Mg2CdZn2Te5 (I-4m2) by HSE06 => unit-cell edge length a 4.477 angstrom, c 31.96 angstrom, crystal density 4.819 g/cc, average nearest-neighbour interatomic distance 2.727 angstrom
CrPt2Cd (P4/mmm) by r2SCAN => unit-cell edge length a 2.847 angstrom, c 7.737 angstrom, crystal density 14.68 g/cc, average nearest-neighbour interatomic distance 2.722 angstrom